DFT results

## BiNi2BP2O10 (P21/m, monoclinic)
r2SCAN+U results
distance to the next valence band of its spin: 0.12 eV

## Cs3Rb2PuF9 (P-3m1, trigonal)
r²SCAN results
distance to the next valence band of its spin: 0.25 eV
distance to the valence top of the other spin: 1.03 eV

## CsNaFe2I8 (P-3, trigonal)
r2SCAN+U+rVV10 results
distance to the next valence band of its spin: 0.00 eV

## EuAl4S7 (Pmn21)
r²SCAN results
distance to the next valence band of its spin: 0.00 eV
distance to the valence top of the other spin: 2.33 eV

## Rb4PtP2 (R-3m, rhombohedral)
r2SCAN+rVV10 results
distance to the next valence band of its spin: 0.06 eV

## Fr2FeF6 (I4/mmm)
r2SCAN+U results
distance to the next valence band of its spin: 1.25 eV
distance to the valence top of the other spin: 1.16 eV

## NaSr3IrO6 (R-3c, rhombohedral)
r²SCAN results
distance to the next valence band of its spin: 0.00 eV

## Na2Pb3PuS6 (C2/m)
r2SCAN+rVV10 results
distance to the next valence band of its spin: 0.17 eV

## NiSeO2 (P1, triclinic)
r2SCAN+U results
distance to the next valence band of its spin: 0.50 eV

## K3La2CeSe6 (C2/m, monoclinic)
r2SCAN+rVV10 results
distance to the next valence band of its spin: 1.56 eV
distance to the valence top of the other spin: 1.53 eV

## KNaEuNbO5 (P4/nmm, tetragonal)
r²SCAN results
distance to the next valence band of its spin: 0.00 eV

## Gd6UO12 (R-3, rhombohedral)
r²SCAN results
distance to the next valence band of its spin: 0.01 eV

## Sr2MnBr6 (P21/c, monoclinic)
r2SCAN+U+rVV10 results
distance to the next valence band of its spin: 0.10 eV

## K2HgMnCl6 (P-1)
r2SCAN+U+rVV10 results
distance to the next valence band of its spin: 0.49 eV

## Gd5O4(SeO3)2Cl3 (C2/m, monoclinic)
r²SCAN results
distance to the next valence band of its spin: 0.13 eV

## Tl3Cd2NiF9 (P-3m1, trigonal)
r2SCAN+U results
distance to the next valence band of its spin: 0.00 eV

## K3LiPu2O9 (P-3m1)
r²SCAN results
distance to the next valence band of its spin: 0.00 eV

## Fr2PaBr6 (Fm-3m)
r2SCAN+rVV10 results
distance to the next valence band of its spin: 2.38 eV
distance to the valence top of the other spin: 2.41 eV

## SrGdAgSe2S (Cmcm)
r2SCAN+rVV10 results
distance to the next valence band of its spin: 0.00 eV

## NaAgNpSe3 (Cmcm, orthorhombic)
r2SCAN+rVV10 results
distance to the next valence band of its spin: 0.03 eV

## RaGdFe2O5 (P4/mmm, tetragonal)
r2SCAN+U results
distance to the next valence band of its spin: 1.46 eV

## Na2UPuBr8 (P2/m, monoclinic)
r2SCAN+U results
distance to the next valence band of its spin: 0.00 eV
distance to the valence top of the other spin: 2.13 eV

## Cs2KCeBr6 (Fm-3m, cubic)
r2SCAN+U results
distance to the next valence band of its spin: 1.61 eV
distance to the valence top of the other spin: 1.62 eV

## Tl2NpBr2Cl4 (C2/m, monoclinic)
r2SCAN+rVV10 results
distance to the next valence band of its spin: 0.01 eV